With ωB97M-V//ωB97X-D3(BJ), we obtain for gaseous MgCp(OSiMe3) (name: (cyclopentadienyl)(trimethylsiloxo)magnesium) a ΔE for cation relaxation from the neutral equilibrium structure to a rearranged structure of -0.42 eV.
Calculations on gaseous Cr(C6H6) (name: (benzene)chromium) with ωB97M-V//ωB97X-D3(BJ) yield an energy of the optimised cation relative to the vertically ionised molecule of -0.23 eV and an energy change of the anion on relaxation from the neutral geometry (anion consists of weakly bound fragments) of -0.59 eV.
With ωB97M-V//ωB97X-D3(BJ), we obtain for gaseous P(OH)(OiPr)2 (name: hydroxydiisopropoxyphosphine) an energy of the optimised cation relative to the vertically ionised molecule of -1.13 eV.
Calculations on gaseous Nb(iPr)F4 (name: tetrafluoro(isopropyl)niobium) with ωB97M-V//ωB97X-D3(BJ) yield an energy of the optimised cation relative to the vertically ionised molecule of -1.20 eV and an E(anion, optimized) − E(anion, neutral geometry) of -0.59 eV.
Calculations on gaseous P(SiMe3)Cl2 (name: dichloro(trimethylsilyl)phosphine) with ωB97M-V//ωB97X-D3(BJ) yield an energy of the optimised cation relative to the vertically ionised molecule of -0.59 eV.
Calculations on gaseous NbF5(py) (name: pentafluoro(pyridine)niobium) with ωB97M-V//ωB97X-D3(BJ) yield an energy of the optimised cation relative to the vertically ionised molecule of -0.33 eV and an E(anion, optimized) − E(anion, neutral geometry) of -0.52 eV.
Calculations on gaseous Se(NHMe)(NEtMe) (name: (ethylmethylamido)(methylamido)selenium) with ωB97M-V//ωB97X-D3(BJ) (remark: the ion is at best metastable) yield an energy of the optimised cation relative to the vertically ionised molecule of -1.00 eV.
With ωB97M-V//ωB97X-D3(BJ), we obtain for gaseous FeCpMe(CO)2 (name: dicarbonyl(cyclopentadienyl)(methyl)iron) an energy of the optimised cation relative to the vertically ionised molecule of -0.31 eV.
With ωB97M-V//ωB97X-D3(BJ), we obtain for gaseous Ni(dmae)2 (name: bis(2-dimethylaminoethoxo)nickel) an energy of the optimised cation relative to the vertically ionised molecule of -0.34 eV.